{"formula": "BiF3", "sg": "Pnma", "case": "(010) surface, 7.2 Å film", "xc": "HSE06@PBE", "conduction band minimum below the vacuum level [eV]": 3.5}
{"formula": "V3B2", "sg": "P4/mbm", "case": "(100) surface, 8.6 Å film", "xc": "PET-OMAD-S (machine-learned potential)", "specific surface energy [J/m²]": 4.0}
{"formula": "Ge₂SSe", "sg": "P2₁/m, monoclinic", "case": "ultrathin sheet, 2-layer", "xc": "r2SCAN", "remark": "doubtful", "electron band mass [m_e]": 0.24}
{"formula": "Ga₂Al₃Sb₅ (112̄0) surface", "sg": "Cm, monoclinic", "case": "4.3 Å thick", "xc": "r2SCAN", "specific surface energy [J/m²]": 0.5}
{"formula": "willemite-II trisilicon tetranitride", "case": "oxygen at the nitrogen position, 1/16 substitution", "xc": "PBE", "lattice constant a [Å]": 6.510, "average distance from the dopant site to its 3 nearest neighbors [Å]": 1.836, "relative change in volume per atom [%]": 0.988}
{"formula": "Na3ClI2", "sg": "P-3m1", "case": "(11-20) surface, 4.4 Å film", "xc": "PET-MAD-S 1.6 (machine-learned potential)", "specific surface energy [J/m²]": 0.2}
{"formula": "alpha-molybdenum diboride (101̄1) surface", "case": "8.2 Å thick", "xc": "PET-OMat-S (machine-learned potential)", "specific surface energy [J/m²]": 0.9}
{"formula": "yttrium orthoniobate", "sg": "P2/c, monoclinic", "xc": "MACE-MPA-0 (machine-learned potential)", "θD from the mean sound velocity [K]": 476.7}
{"formula": "Rb₂LiInCl₆", "sg": "R3̄m, rhombohedral", "xc": "PBEsol", "cell volume per atom [A^3/atom]": 26}
{"formula": "zinc blende cuprous chloride (1 1 0) surface", "sg": "F4̄3m, cubic", "case": "16.8 Å thick", "xc": "PBE", "remark": "doubtful: the cells may differ in a second way, such as a distortion that only some of them made, so their differences needn't come from the stated change", "E_vac − E_VBM [eV]": 4.8}
{"formula": "Al₄BSb₅ (1 0 0) surface", "sg": "Imm2, orthorhombic", "case": "6.3 Å thick", "xc": "PBE", "workfunction [eV]": 4.8}
{"formula": "HfZr₂N₃", "sg": "P3̄m1, trigonal", "case": "fluorine at the nitrogen position (next to 6 Zr), 8.33% F doping", "xc": "PBE", "remark": "doubtful: the average over energy may be far from the value at the Fermi level itself, and can even change the other way", "average DOS within approximately ±0.4 eV of the Fermi level [states/eV per atom]": 0.338}
{"formula": "Bi2Te3", "sg": "R-3m", "case": "sheet, 1 layer", "xc": "HSE06@PBE", "calculated smallest direct gap [eV]": 1.844, "experimental value": "bulk Bi2Te3 (R-3m): smallest direct gap = 0.18 eV"}
{"formula": "GeSi3", "sg": "C2", "case": "neutral Si vacancy (next to 4 Si), 24-atom cell, Si-rich", "xc": "LDA", "remark": "doubtful: it includes the strain energy of another functional's geometry", "E_form [eV]": 3.0}
{"formula": "La₅YO₉", "sg": "Cm, monoclinic", "case": "neutral lanthanum vacancy (site 1 of 5), supercell of 45 atoms", "xc": "PBEsol", "total magnetization of the cell [μ_B]": 2.999, "maximum site-projected spin moment [μ_B]": 0.234}
{"formula": "MgZnSe₂", "sg": "P3m1, trigonal", "xc": "PET-OMat-S (machine-learned potential)", "cell volume per atom [A^3/atom]": 25}
{"formula": "L10 PdPt", "sg": "P4/mmm", "xc": "PBEsol", "density [g/cc]": 17.00, "mean nearest-neighbour distance [Å]": 2.749, "mean nearest-neighbour (NN) distance of palladium for a coordination number of 12 [Å]": 2.751, "mean nearest-neighbour (NN) distance of platinum for a coordination number of 12 [Å]": 2.751}
{"formula": "ZrNb₃C₄", "sg": "R3̄m, rhombohedral", "case": "neutral niobium vacancy (site 1 of 2), supercell of 32 atoms", "xc": "PBEsol", "average nearest-neighbor outward relaxation at the defect site [Å]": 0.054, "largest displacement magnitude among host-lattice atoms [Å]": 0.066}
{"formula": "MgZn", "sg": "P6₃/mmc, hexagonal", "case": "aluminum at the zinc position, 5.56% Al doping", "xc": "PBE", "lattice constant a [Å]": 5.337, "unit-cell edge length c [Å]": 8.911, "average distance from the dopant site to its 6 nearest neighbors [Å]": 2.727, "relative change in volume per atom [%]": 0.605}
{"formula": "W₂MoS₃Se₃", "sg": "Cm, monoclinic", "xc": "r2SCAN+rVV10", "harmonic mean of the directional hole effective masses [m_e]": 0.695}
{"formula": "hafnium zirconate (0 0 1) surface", "sg": "P2₁/c, monoclinic", "case": "5.3 Å thick", "xc": "SevenNet-0 (machine-learned potential)", "specific surface energy [J/m²]": 1.1}
{"formula": "VNbO₄", "sg": "P2₁/c, monoclinic", "xc": "PBEsol", "smallest interatomic separation [Å]": 1.971}
{"formula": "Pb4S2SeTe", "sg": "P2/m", "case": "neutral Pb-on-S antisite (site 1 of 2), 32-atom cell", "xc": "PBE", "remark": "doubtful: the moment doesn't fit the electron count, so bands are partly filled on this k-mesh", "total magnetization of the cell [μ_B]": 1.84, "maximum site-projected spin moment [μ_B]": 0.339}
{"formula": "ZrNbN₂", "sg": "Pmma, orthorhombic", "xc": "r2SCAN", "average DOS within approximately ±0.4 eV of the Fermi level [states/eV per atom]": 0.396}
{"formula": "MgGeO3", "sg": "C2/m", "case": "(100) surface, 5.3 Å film", "xc": "PBEsol", "E_vac − E_VBM [eV]": 6.5}
{"formula": "GeSi2N4", "sg": "Cc", "case": "Sb substituting for Si (site 2 of 2), 1 in 8", "xc": "TASK", "calculated largest energy gap near the Fermi level [eV]": 1.541, "calculated energy gap between occupied and unoccupied states [eV]": 0.302}
{"formula": "Cu₃ZnO₄", "sg": "Pmmm, orthorhombic", "xc": "LDA", "formation energy from the elements [eV/atom]": -0.8}
{"formula": "Hf₂PtNiGe₂ (112̄0) surface", "sg": "R3m, rhombohedral", "case": "8.4 Å thick", "xc": "PBE", "conduction band minimum below the vacuum level [eV]": 4.0}
{"formula": "NbMoN2", "sg": "Pmm2", "case": "Sb substituting for Mo, 25% Sb", "xc": "PBEsol", "lattice constant a [Å]": 2.908, "cell length b [Å]": 2.931, "unit-cell edge length c [Å]": 5.053, "average distance from the dopant site to its 6 nearest neighbors [Å]": 2.365, "relative change in volume per atom [%]": 4.954}
{"formula": "antimony tritelluride", "sg": "R3̄m, rhombohedral", "case": "ultrathin sheet, 2-layer", "xc": "HSE06", "calculated band-gap energy [eV]": 0.6, "experimental value": "bulk Sb2Te3 (rhombohedral, R-3m): band gap = 0.3 eV"}
{"formula": "Ta2NbN3", "sg": "Amm2", "case": "(010) surface, 7.3 Å film", "xc": "MACE-MPA-0 (machine-learned potential)", "specific surface energy [J/m²]": 2.6}
{"formula": "TiNbS₄ (0 1 0) surface", "sg": "Cmmm, orthorhombic", "case": "8.4 Å thick", "xc": "PBEsol", "mean nearest-neighbour distance [Å]": 2.347, "separation of the film's two opposite outermost atomic planes [Å]": 7.958, "smallest interatomic separation [Å]": 2.323}